Sc4TaN5 (scandium tantalum nitride) in C2/m | r2SCAN | volume per atom: 11.1 A^3/atom
Pd2Se3 (palladium selenide) in Pmmn | HSE06 with spin-orbit coupling | E_inv (HSE06, negative for inverted bands): 2.16 eV | energy gap E_g from HSE06 with spin-orbit interaction: 0.81 eV | HSE06 topological band gap: 0.00 eV
K4HgP2 (potassium mercury phosphide) in R-3m | HSE06+D3 | calculated min. direct gap: 1.88 eV | calculated band gap with SOC: 1.79 eV | theoretical density: 2.97 g/cm^3 | E_compound − E_competing phases: -38 meV/atom
NaCaTiTaO6 in Pc | r2SCAN+rVV10 | enthalpy of formation: -3.21 eV per atom